Computed values

We ran RPBE on a 4-atom Mo cluster on the bare TiN(100) surface (no reaction with the surface) (remark: the same calculation in r2SCAN+rVV10 missed its lab check) and found that its energy of the heaped or upright form less the flat-lying form is 1.89 eV.